monoclinic MnCr2O5 (Cc) | r2SCAN+U | net spin moment: 0.00 μB/atom
tetragonal Mn6Fe3Ga (I41md) | r²SCAN | maximum on-site magnetic moment: 3.62 μ_B | μ_0M_s: 1.25 T | magnitude of the spin polarisation of the Fermi-level density of states: 28 % | E(lowest non-FM order) − E(FM): -127.1 meV per magnetic atom
tetragonal SrIr2As2 (I4/mmm), spin-restricted | r²SCAN | ρ: 10.23 g/cm3 | E_coh per atom: 5.05 eV per atom | Fermi-level density of states: 0.41 per eV per atom
tetragonal K2Co2Sb2Cl (I4/mmm) | r²SCAN | ρ: 4.58 g/cm3 | formation energy ΔEcp relative to the most competing phases: 164 meV per atom | E_coh per atom: 3.17 eV per atom | Fermi-level density of states: 0.26 per eV per atom